Compound & Space group & Method & Calculated band gap [eV] \\
\hline
IrCrVSi & F$\bar{4}$3m & r²SCAN & 0.00 \\
ZrCdK$_{2}$O$_{4}$ & P2/m & r²SCAN & 3.04 \\
AgSc$_{3}$S & Pnma & r²SCAN & 0.00 \\
SnAuHf$_{4}$N$_{2}$ & P$\bar{6}$m2 & r²SCAN & 0.00 \\
FeCuCsF$_{6}$ & P1 & r2SCAN+U & 1.08 \\
Ba$_{2}$(ClO$_{2}$)$_{4}$·7H$_{2}$O & C2/c & HSE06 & 4.46 \\
Na2SrPuSe4 & P2/m & HSE06 & 1.09 \\
Tl$_{2}$H$_{2}$Te & R$\bar{3}$m & HSE06 & 0.60 \\
PaSrNaO$_{4}$ & Imma & HSE06 & 5.18 \\
NpO$_{2}$Cl$_{2}$ & Pnma & HSE06 & 2.70 \\
Ca$_{4}$Ni$_{3}$C$_{3}$N$_{2}$ & C2/m & HSE06 & 0.00 \\
Rh$_{9}$Y$_{2}$Sr & R$\bar{3}$m & r²SCAN & 0.00 \\